At the HSE06 (partly with r2SCAN force constants) + T-matrix level, the point defect In_Be in wurtzite BeO (space group P6₃mc, hexagonal) (q = -1) (remark: not checked against measurements; the defect's scattering is probably a little low; a weak resonance can come from the cell's size; from a small supercell, whose images affect the defect strongly) shows a frequency of resonant phonon scattering of 3.2 THz. At the transition-state theory on r2SCAN+rVV10 level, the reaction [C4H10O3Si]H* + HfCp(NMe2)3 → [C4H10O3Si]Hf(C5H5)(NMe2)2* + HNMe2 (HfCp(NMe2)3 = (cyclopentadienyl)tris(dimethylamido)hafnium) at a full inhibitor layer of butyltrihydroxysilane (bound by Si(nBu)(OH)3 + OH* → SiC4H11O3* + H2O; 4.2 per nm²) on a-HfO₂ with a surface OH coverage of 6.7 per nm² (A = 1.19 nm², P = 10 Pa) (remark: not checked against measurements; from a constrained structure, not a true saddle; one patch of a glass that a learned potential made; the reference layer relaxed to a lower form; the separated products may be too high; with estimated vibrations) shows a log10 of the net rate per site in s⁻¹ at 150 °C, ignoring competing reactions of -4.6, a log10 of the net rate per site in s⁻¹ at 250 °C, ignoring competing reactions of -5.1 and a log10 of the net rate per site in s⁻¹ at 350 °C, ignoring competing reactions of -5.4. According to transition-state theory on HSE06-D3(BJ)//r2SCAN+rVV10 (no better than guessing on published processes), the initial uptake of BCl3 with no inhibitor on clean Si(100)-p(2×2) with buckled dimers vs. amorphous Al₂O₃ with 7.2 OH/nm² (precursor supplied at 10 Pa) (remark: r2SCAN+rVV10 missed its lab check on sticking probabilities; first steps on ideal surfaces, not a film's selectivity; one patch of a glass that a learned potential made; the slab has a lower form; this approach missed its lab check on selectivity; uptake on bare Si may be too high) has a log10[r_uptake(bare Si)/r_uptake(Al₂O₃)] at 400 °C of 0.0 and a log10[r_uptake(bare Si)/r_uptake(Al₂O₃)] at 500 °C of -0.9. At the ωB97M-V//r2SCAN+rVV10 level, a full inhibitor layer of aniline (bound by aniline + Cl* → C6H6N* + HCl) on Cl-terminated α-cristobalite SiO₂(101) (4.9 Cl/nm²) (in-plane cell area 1.63 nm², areal density of 4.9 molecules/nm²) (remark: r2SCAN+rVV10 missed its lab check on layers' densities and losses; this layer may not form) shows an average ΔE of reaction per molecule of -0.16 eV and a reaction energy for refilling the vacancy left by the most weakly bound molecule of -0.31 eV.